We ran r2SCAN on HSE06 geometries on Se on Si's site next to interstitial O in diamond cubic Si (Fd-3m) (charge +1, spin 1/2, about Cs symmetry, nucleus: Si with 4 Si at 2.35 to 2.36 Å, 3.7 Å from the atom with the most spin, mean of 2 alike) (remark: probably depends on the cell's size) and found that its net spin on the atom (in its Voronoi cell) is 0.013 electrons. When the point defect N_{O} in ordered Hf0.5Zr0.5O2 (Pc) (O site, CN = 1 Hf + 2 Zr, ⟨d⟩ = 2.11 Å, M = 0 μB (q = +3) and 1 μB (q = +2), metastable geometry for q = +2) is calculated with r2SCAN (remark: it has rearranged away from the named sites; the host also self-traps holes; such energies were too low in their lab check), the vertical photoionization energy (hole release from charge +3) is 4.22 eV. We ran LAK on r2SCAN geometries on an O atom (bonded to 3 In and 1 Ga; to 2 In and 1 Ga without the defect; 2.85 Å from the defect) at interstitial H (charge -1; as H on metal; nearest metals In at 1.8 Å, Ga at 2.5 Å, Ga at 2.8 Å, Ga at 2.9 Å and Ga at 3.0 Å) in amorphous InGaO_x (In/Ga = 2/1) (remark: such values missed their lab check; a learned potential made the glass; usually not the lowest form at this charge; includes a lasting rearrangement of the glass; the sign means little, as η is near 1) and found that its quadrupole coupling C_Q of ¹⁷O is 3.17 MHz. We ran PBEsol on the band of the skeletal bend at CH bonded to two C and Ru (mixed with the bend of CH bonded to two C and Ru; skeletal bend at Ru bonded to five C and two O; one mode per cell) at the reacting site before the step O-H* + O-Ru(C5H5)* → (O)2Ru* + CpH (earlier: RuCp2 binds at O-H and loses Cp as CpH) on amorphous SiO2 with 4.1 OH/nm² (computational cell 1.5 nm² in area) (remark: not checked against measurements; one small patch, and a learned potential made the glass) and found that its infrared intensity (per cell, field normal to the surface) is 0.4 km/mol. When gaseous Rh(OH)2Cl is calculated with PW6B95-D3(BJ)//ωB97X-D3(BJ), the energy of the triplet relative to the singlet is 17.9 kJ/mol. When a free-standing 1.82 nm thick (111) film of Nb (Im-3m) (19 atomic layers) is calculated with RPBE on rescaled r2SCAN geometries (remark: functionals differ widely on its moments), the density of states at the Fermi level is 1.59 states/(eV atom). We ran r2SCAN on the bound F–vacancy pair, with the vacancy on the Ni site, in cubic NiSi2 (Fm-3m) (F with 2 NN Si, one host atom moved: Si_Si → Si_Ni) and found that its shortest F-Si distance is 1.74 Å and its distance of F from the nearest ideal Si site (a vacated one) is 1.23 Å. We ran HSE06 on the Sr_{Hf}–Sc_{Hf} complex in polar orthorhombic HfO2 (Pca21) (minimum-energy configuration at every charge state) (remark: not checked against measurements) and found that its lowest principal value of the elastic dipole (positive if it expands the crystal) (charge -1, Fermi level at the valence band top) is 13.9 eV, its middle principal value of the elastic dipole (positive if it expands the crystal) (charge -1, Fermi level at the valence band top) is 19.4 eV and its highest principal value of the elastic dipole (positive if it expands the crystal) (charge -1, Fermi level at the valence band top) is 25.1 eV. We ran r2SCAN+rVV10 on the noncentrosymmetric orthorhombic Pca2₁ polymorph of Hf0.5Zr0.5O2 (epitaxially strained to the (101) plane of the polar phase at -2% biaxial strain, in its own lowest-energy orientation, single Hf16Zr16O64 SQS) (remark: not checked against measurements) and found that its energy relative to the polar Pca21 film is 0.0 meV per formula unit. We ran r2SCAN+rVV10//rev-vdW-DF2 on the reaction 6 Mo2N(s) + (CH3)2NNH2(g) → 2 Mo2C(s) + 8 MoN(s) + 4 H2(g) (remark: not checked against measurements) and found that its electronic reaction energy is -3.04 eV, its reaction free energy with each gas at 1 bar (200 °C) is -5.06 eV, its reaction free energy with each gas at 1 bar (300 °C) is -5.30 eV and its reaction free energy with each gas at 1 bar (400 °C) is -5.54 eV. When the band of the C-O stretch of CO bonded to W (the higher in wavenumber of 2 such; one mode per cell) at the reacting site after the step W(CO)5* → W(CO)4* + CO* (earlier: W(CO)6 dissociates at its bond to CO) on bare Ru(0001) (1.0 nm² cell) is calculated with r2SCAN+rVV10 (remark: such values missed their lab check in r2SCAN+rVV10; the product may have lower forms), the harmonic wavenumber is 2100 cm-1. When defective rutile TiO2 with 4 Ti substituted by P and 1 additional Ti atom removed in a cell of 12 formula units (energetically most favorable arrangement found, no external stress, C2 space group, axes of the rutile parent cell with a ≤ b, single-domain fixed-cell response at 0 K) is calculated with PBEsol (remark: the same calculation in r2SCAN+rVV10 missed its lab check; the rutile cell is partly reconstructed; undoped rutile TiO2 comes out much too soft), the permittivity between fields of ±1 MV/cm (along c) is 23.2, the polarization induced by 1 MV/cm (along c) is 1.97 μC/cm² and the energy density stored at 1 MV/cm (along c) is 0.98 J/cm³. We ran r2SCAN ΔSCF on an O atom (neighbours Zn at 1.94 Å (which has 4 O), Zn at 1.98 Å (4 O), Zn at 2.02 Å (4 O), In at 2.13 Å (4 O); 2.59 Å from the defect) at an O vacancy holding two H (charge 0; as two H on metals; the missing O was bonded to 1 In and 3 Zn; nearest metals Zn at 1.8 Å, In at 1.8 Å, Zn at 2.2 Å, Zn at 2.7 Å and In at 3.2 Å) in amorphous InZnO_x (In/Zn = 1/2) (remark: not checked against measurements; a learned potential made the glass) and found that its core-level O 1s binding-energy shift (relative to its element's mean in the defect-free film) is 0.03 eV. When Co migration by the interstitial mechanism in θ-Al2O3 (C2/m) (path: the lowest for long-range travel along one line, charge 0) is calculated with PBEsol (remark: not checked against measurements), the migration barrier is 0.07 eV. When the aqueous equilibrium [Sc(H2PO4)(H2O)5]²⁺ + H2PO4⁻ ⇌ [Sc(H2PO4)2(H2O)4]⁺ + H2O (ligand, in any protonation state: phosphate) is calculated with LC-ωPBE-D3(BJ)/SMD//B3LYP-D4 with no outer waters (remark: the same calculation in ωB97M-V/SMD missed its lab check; the method's mean absolute error on like measurements is 10.4 log units), the log10 of the binding constant at 25 °C is 10.4. We ran RPBE ΔSCF on r2SCAN+rVV10 geometries on a C atom (in C5H7O2; bonded to O and 2 C; one of 2 alike) of the adsorbed product of the step Cu(acac)2 → Cu(acac)* + acac* on clean Al(111) (at a coverage of 0.91/nm²) (remark: not checked against measurements; the product may have lower forms) and found that its core-level C 1s binding-energy shift (relative to C bonded to 4 H in gaseous CH4, after adding the adsorbate-free surface's work function) is -1.29 eV. When HCl-covered 4H-SiC(11-20) (14.9 HCl per nm², starting from the bare surface) (periodic surface cell, 1.07 nm² in area) is calculated with r2SCAN+rVV10 (remark: a rebuilt layer, which a real surface needn't reach; this method missed its lab check on level shifts), the shift of the vacuum level from the unmodified surface (against the potential deep in the slab) is 0.87 eV. We ran r2SCAN with HSE06 band edges on the point defect Mn_{Al} in monoclinic ordered Sc0.125Al0.875N (Cm) (chemically ordered alloy, 2a site, 4 N neighbors, mean bond length 1.91 Å, elemental reservoirs) (remark: not checked against measurements) and found that its formation energy with Fermi level in mid gap is 2.83 eV and its most stable charge with Fermi level in mid gap is -1 e. When the point defect Ir_{Mo} in 3R-MoS2 is calculated with DD-RSH-CAM, the distance from the Ir atom to its nearest neighbour, S (charge -2) is 2.28 Å and the displacement of the Ir atom from the lattice site (charge -2) is 0.67 Å. We ran r2SCAN with a full core hole on the O atom (of those within 4 Å) whose 1s level changes most at an O vacancy (charge +2) in amorphous InZnO_x (In/Zn = 1/3) (remark: such values missed their lab check; a learned potential made the glass; some sites include a lasting rearrangement of the glass) and found that its centroid of the O K-edge absorption (over 528 to 548 eV, with 1 eV broadening, calibrated to ZnO's measured peak, mean over the 14 sites where it's bonded to 1 In and 3 Zn) is 538.53 eV, its centroid of the O K-edge absorption (over 528 to 548 eV, with 1 eV broadening, calibrated to ZnO's measured peak, mean over the 8 sites where it's bonded to 4 Zn) is 538.60 eV, its shift of the onset of the O K-edge absorption (relative to the same atom without the defect, mean over 34 sites) is -0.16 eV, its shift of the onset of the O K-edge absorption (relative to the same atom without the defect, lowest of 34 sites) is -1.01 eV, its shift of the onset of the O K-edge absorption (relative to the same atom without the defect, highest of 34 sites) is 0.52 eV and its scatter (1σ) of the shift of the onset of the O K-edge absorption (over 34 sites) is 0.36 eV. When the gas-phase dissociation TiPh(OMe)3⁻ → TiPh(OMe)2⁻ + OCH3 is calculated with ωB97M-V//ωB97X-D3(BJ) (remark: not checked against measurements), the dissociation energy at 0 K is 4.36 eV. When the Mg_{B}–C_{N} complex in c-BN (charge +1, spin 1/2, about C1 symmetry, nucleus: C with 3 B at 1.52 to 1.61 Å, 1 N at 1.56 Å and 1 Mg at 1.92 Å, part of the defect, 3.23 Å from the atom with the most spin) is calculated with DD-PBE0 on HSE06 geometries (remark: probably depends on the cell's size), the isotropic ¹³C hyperfine coupling a is -0.46 MHz, the axial ¹³C hyperfine coupling b (A∥ = a + 2b) is 2.55 MHz and the net spin on the atom (in its Voronoi cell) is 0.018 electrons. When orthorhombic IrSi (Pnma) (MnP-type, b < a < c, (001)[010] shear, all other stress components relaxed) is calculated with r2SCAN (remark: this method missed its lab check), the ideal shear strength (first peak of the true stress) is 14.8 GPa and the ratio of the ideal strength to the shear modulus is 0.112. When Ge at the Σ9 (114)[1-10] symmetric tilt grain boundary in fcc Rh (one solute atom per 1.23 nm²) is calculated with RPBE (remark: only its sign in r2SCAN was checked against measurements; the fracture surfaces are metastable), the Rice-Wang change in the work of separation per solute atom (negative if embrittling) (solute left where the cleavage finds it) is -0.93 eV. We ran PBEsol at r2SCAN's lattice on Y on Al's site next to interstitial H in wurtzite AlN (P63mc) (charge +1, Cs symmetry) and found that its bond length H-N (at the defect) is 1.041 Å and its distance H···N (to the nearest acceptor that the defect's H faces) is 2.09 Å. We ran harmonic transition-state theory on RPBE//rev-vdW-DF2 on Si3H8(a) → SiH3SiHSiH3(a) + H(a) on Si-terminated NbSi2(10-12) predosed to a coverage of 6.5 Br atoms/nm² (slab area 1.53 × 10⁻¹⁴ cm² per cell) (remark: the surface itself rearranges; an adsorbed state may be short-lived; the layer rearranges into a higher form than its reference, and a lower one may exist; the barrier may be far too high, as the top wasn't joined to the reactant; getting through the layer probably has a higher barrier; no saddle, as the path falls straight to the products; the reactant is unbound in this method, so this means little) and found that its log10 of the forward rate constant in s⁻¹ (200 °C) is -9.6, its log10 of the forward rate constant in s⁻¹ (300 °C) is -6.1 and its log10 of the forward rate constant in s⁻¹ (400 °C) is -3.7. When Ge on Hf's site in HfSiO4 (I41/amd) (charge +1, spin 1/2, about C1 symmetry, nucleus: O with 1 Si at 1.64 Å and 2 Hf at 2.15 to 2.24 Å, 2.53 Å from the atom with the most spin) is calculated with HSE06, the net p spin on the atom (in its PAW sphere) is 0.097 electrons. When a Si vacancy with added H near the interface of SiO2 on 4H-SiC(11-20) (2.3 Å into the 4H-SiC from interface 1) is calculated with r2SCAN (remark: one site in one model; the defect moves or rebonds away from this site; its rebonding leaves an atom further out short of a bond; the passivant doesn't stay bonded at the defect; its depth differs with its charge; not checked against measurements), the passivation reaction energy (negative if exothermic) exchanging atoms with H2 molecules (Fermi level at mid-gap of 4H-SiC) is -1.37 eV. When the reaction S-S + HCl → S-Cl + H-S of one molecule with one S-S bond in amorphous GeS2 (at one 2.06 Å bond picked as typical, with the attacked S bonded to 1 S and 1 Ge, and the leaving S to 1 S and 1 Ge at an angle of 100° to the bond) is calculated with rev-vdW-DF2 on r2SCAN+rVV10 geometries (remark: the same calculation in r2SCAN+rVV10 missed its lab check on reaction energies; a learned potential made the glass; the molecule splits at another bond first), the reaction energy (from the free gas and the empty glass, negative if favourable) is 0.75 eV. We ran LAK on r2SCAN geometries on a Zn atom (bonded to 5 O at 2.01 to 2.40 Å) in In-Ga-Zn oxide (amorphous, 2:1:2 metal atomic ratio) (pristine structure from quench run 5) (remark: such values missed their lab check; a learned potential made the glass) and found that its quadrupole coupling C_Q of ⁶⁷Zn is 17.3 MHz. We ran HISS on a Si dangling bond (backed by three Si, a centre of the Pb family) with added F near the interface of HfO2/SiO2 on Si(110) (0.9 Å into the Si from interface 1, the upper (110) face of Si against SiO2) (remark: one site in one model; the site was built around H, so may be tight; a lower structure may be missing; not checked against measurements) and found that its passivation reaction energy (negative if exothermic) exchanging atoms with F2 molecules (Fermi level at mid-gap of Si) is -4.38 eV and its passivation reaction energy (negative if exothermic) from HF, releasing 1/2 H2 (Fermi level at mid-gap of Si) is -1.34 eV. When the O_{i}–Mo_{In} complex in c-In2O3 (charge 0, C1 symmetry, local vibrational mode: the 2nd highest of 6) is calculated with PBEsol at r2SCAN's lattice (remark: its lab check passed, but had no case like this), the harmonic wavenumber is 677 cm-1.